Simulation summary

When the oxygen–vacancy complex (O_C–v_C) in 4H-carborundum (4H polytype, charge +1, spin 1/2, on the hexagonal site of C and the quasi-cubic site of C, about Cs symmetry, nucleus: C with 4 Si at 1.87 to 2.03 Å, 3.42 Å from the atom with the most spin, mean of 2 alike) is calculated with r²SCAN on HSE06 geometries (remark: in a test radical the isotropic part was over 25% off the all-electron value), the isotropic ¹³C hyperfine coupling a is 39.0 MHz and the axial ¹³C hyperfine coupling b (A∥ = a + 2b) is 5.23 MHz. We ran PBEsol on HSE06 geometries on a carbon vacancy in diamond (carbon) (charge -2, spin 1, about C3v symmetry, nucleus: C with 4 C at 1.54 to 1.55 Å, 2.45 Å from the atom with the most spin, mean of 6 alike) (remark: not a gapped ground state in this method) and found that its isotropic ¹³C hyperfine coupling a is 12.5 MHz, its axial ¹³C hyperfine coupling b (A∥ = a + 2b) is 1.60 MHz and its net spin on the atom (in its Voronoi cell) is 0.025 electrons.